Computed values

Ca2AlTaO6 (R-3, rhombohedral)
functional: DFT-PBEsol
average volume per atom: 11.1 Å^3/atom

Ag2BaSrSb2 (P-4m2)
functional: SCAN
effective mass of electrons: 0.08 m₀

Y2In2GaN5 (R-3m, rhombohedral)
functional: PET-OMAD-S (machine-learned potential)
Voigt–Reuss–Hill shear modulus: 55.14 GPa
Hill Young's modulus E_H: 149.0 GPa
C11: 281.4 GPa
C12: 137.3 GPa
C13: 92.43 GPa
C33: 298.8 GPa

Sb2S2Te (R-3m, rhombohedral)
functional: PET-OMAD-S+D3(BJ) (machine-learned potential)
remark: without LO-TO splitting
highest-frequency Γ mode without LO–TO splitting: 267 cm^-1

V4CoAg (P4/mmm)
functional: SevenNet-l3i5 (machine-learned potential)
remark: without LO-TO splitting
highest-frequency Γ mode without LO–TO splitting: 256 cm^-1

In2NAs (P3m1), +1.5% biaxial strain in the (10-10) plane
functional: PET-MAD-S 1.6 (machine-learned potential)
strain energy: 4.130 meV atom⁻¹
average in-plane stress (tensile positive): 2.062 GPa

RbTlAu2I4 (I222)
functional: DFT-r2SCAN
remark: doubtful
effective mass of electrons: 1.09 m₀

Ba3SrHf2Se6S2 (C2, monoclinic)
functional: MACE-MPA-0 (machine-learned potential)
average volume per atom: 33.3 Å^3/atom